First-principles data

At the DFT-HSE06 level, the point defect Sr_Ga in wurtzite GaN (charge 0, spin 1/2, about Cs symmetry, nucleus: Ga with 4 N at 1.92 to 1.96 Å, 1.96 Å from the atom with the most spin, mean of 2 alike) (remark: the isotropic part lacks core polarization) shows a smallest-magnitude principal value of the ⁶⁹Ga hyperfine tensor of -83.3 MHz, a gallium-69 hyperfine parameter along the principal axis of second-strongest coupling of -84.6 MHz and a ⁶⁹Ga principal hyperfine coupling constant (largest in magnitude) of -87.7 MHz. According to DFT-HSE06, the (Ti_Ga + Al_Ga) complex in beta-Ga2O3 (charge 0, spin 1/2, on the Ga site with 6 O at a mean 2.00 Å and the Ga site with 6 O at a mean 2.00 Å, about C1 symmetry, nucleus: Ga with 6 O at 1.93 to 2.08 Å, 3.08 Å from the atom with the most spin) (remark: rough, as it's sensitive to the k-mesh; the isotropic part lacks core polarization) has a smallest-magnitude principal value of the ⁶⁹Ga hyperfine tensor of 123 MHz, a gallium-69 hyperfine parameter along the principal axis of second-strongest coupling of 123 MHz and a ⁶⁹Ga principal hyperfine coupling constant (largest in magnitude) of 127 MHz. At the DFT-HSE06 level, Sn on Ga's site next to a vacancy of As in zinc-blende GaAs in F-43m (charge +1, spin 1/2, about Cs symmetry, nucleus: Ga with 4 As at 2.45 to 2.46 Å, 7.85 Å from the atom with the most spin) (remark: this charge is never the stable one; the isotropic part lacks core polarization) shows a smallest-magnitude principal value of the ⁶⁹Ga hyperfine tensor of 88.5 MHz, a gallium-69 hyperfine parameter along the principal axis of second-strongest coupling of 89.9 MHz and a ⁶⁹Ga principal hyperfine coupling constant (largest in magnitude) of 107 MHz.